Computed values

## guanajuatite (Bi2Se3), (201) slab, Se-terminated, with Bi beneath, from the bulk band edges
r²SCAN+rVV10 results
electron affinity: 4.19 eV